Calculated properties

When Cr$_5$Pt$_3$ [Cmmm] is calculated with r²SCAN + spin-orbit coupling, the MAE per unit volume is 2.14 MJ/m³, the magnetic anisotropy energy (MAE) is 0.31 meV per magnetic atom, the μ₀H_K is 16 T, the magnetic hardness parameter √(K/(μ₀M_s²)) is 4.85 and the upper limit of the energy product is 23 kJ/m³.

When HfMn$_4$Ga [F$\bar{4}$3m] is calculated with r²SCAN + spin-orbit coupling, the MAE per unit volume is 0.32 MJ/m³ and the magnetic anisotropy energy (MAE) is 0.043 meV per magnetic atom.

When Mn$_2$Ni$_9$In [P4/mmm] is calculated with r²SCAN + spin-orbit coupling, the MAE per unit volume is -0.034 MJ/m³ and the magnetic anisotropy energy (MAE) is -0.0030 meV per magnetic atom.

We ran r²SCAN + spin-orbit coupling on PbZnMnF$_6$ [P$\bar{3}$1c] and found that its MAE per unit volume is -0.031 MJ/m³ and its magnetic anisotropy energy (MAE) is -0.026 meV per magnetic atom.

We ran r²SCAN + spin-orbit coupling on Li6CrI8 [I4/mmm] and found that its MAE per unit volume is 0.037 MJ/m³ and its magnetic anisotropy energy (MAE) is 0.096 meV per magnetic atom.

When Hf$_2$CrNi$_9$ [P4/mmm] is calculated with r²SCAN + spin-orbit coupling, the MAE per unit volume is -1.27 MJ/m³ and the magnetic anisotropy energy (MAE) is -1.1 meV per magnetic atom.

We ran r²SCAN + spin-orbit coupling on LiFeMo2O8 [P-1] and found that its MAE per unit volume is 0.053 MJ/m³ and its magnetic anisotropy energy (MAE) is 0.053 meV per magnetic atom.

When NiPd$_{14}$Cu [Amm2] is calculated with r²SCAN + spin-orbit coupling, the MAE per unit volume is 0.21 MJ/m³, the magnetic anisotropy energy (MAE) is 0.31 meV per magnetic atom, the μ₀H_K is 1.8 T, the magnetic hardness parameter √(K/(μ₀M_s²)) is 1.75 and the upper limit of the energy product is 17 kJ/m³.

We ran r²SCAN + spin-orbit coupling on K$_3$Mn$_2$Cl$_7$ [I4/mmm] and found that its MAE per unit volume is 0.0035 MJ/m³ and its magnetic anisotropy energy (MAE) is 0.0035 meV per magnetic atom.

We ran r²SCAN + spin-orbit coupling on NbCoAu [Cmcm] and found that its MAE per unit volume is 0.17 MJ/m³ and its magnetic anisotropy energy (MAE) is 0.049 meV per magnetic atom.

When YFe3Si2 [P6/mmm] is calculated with r²SCAN + spin-orbit coupling, the MAE per unit volume is -0.76 MJ/m³ and the magnetic anisotropy energy (MAE) is -0.14 meV per magnetic atom.

We ran r²SCAN + spin-orbit coupling on NiPd$_3$ [Pmm2] and found that its MAE per unit volume is 0.61 MJ/m³, its magnetic anisotropy energy (MAE) is 0.21 meV per magnetic atom, its μ₀H_K is 3.8 T, its magnetic hardness parameter √(K/(μ₀M_s²)) is 2.16 and its upper limit of the energy product is 32 kJ/m³.

When Fe4Pd4Pt [I4/mmm] is calculated with r²SCAN + spin-orbit coupling, the MAE per unit volume is 0.90 MJ/m³, the magnetic anisotropy energy (MAE) is 0.18 meV per magnetic atom, the μ₀H_K is 1.7 T, the magnetic hardness parameter √(K/(μ₀M_s²)) is 0.79 and the upper limit of the energy product is 362 kJ/m³.

We ran r²SCAN + spin-orbit coupling on MoMnIr$_6$ [P4/mmm] and found that its MAE per unit volume is 0.27 MJ/m³ and its magnetic anisotropy energy (MAE) is 0.19 meV per magnetic atom.

When Ti$_2$NbFe$_9$ [R$\bar{3}$m] is calculated with r²SCAN + spin-orbit coupling, the MAE per unit volume is 0.21 MJ/m³, the magnetic anisotropy energy (MAE) is 0.023 meV per magnetic atom, the μ₀H_K is 0.41 T, the magnetic hardness parameter √(K/(μ₀M_s²)) is 0.39 and the upper limit of the energy product is 293 kJ/m³.

When Zr$_2$FeCo [P4/mmm] is calculated with r²SCAN + spin-orbit coupling, the MAE per unit volume is 0.069 MJ/m³ and the magnetic anisotropy energy (MAE) is 0.014 meV per magnetic atom.